Q: What does B3LYP-D4/C-PCM with no outer waters give for aqueous [Zn(NH2OH)2(H2O)4]²⁺ (octahedral, singlet, ligand bound by 1 O on N and 1 amine N, protonated at O on N and amine N; ligand, in any protonation state: hydroxylamine) (remark: a structure keeps a stray imaginary mode)?
A: The bond length from Zn to the ligand's O on N is 2.083 Å, the Zn–N(amine) bond length is 2.143 Å, the shortest zinc–water bond length is 2.141 Å and the longest Zn–OH2 bond length is 2.201 Å.